DFT results

Q: What does hybrid DFT (HSE06) give for CuRu2Ta (Fm-3m) (on the lattice of TaRu2Al)?
A: The density of states within about 0.2 eV of the Fermi level is 1.055 states/eV per atom and the mean Fermi velocity is 3.244 10⁵ m/s.

Q: What does BLYP give for CrNi4 (I4/m) (on the lattice of WNi4)?
A: The density of states within about 0.2 eV of the Fermi level is 1.555 states/eV per atom.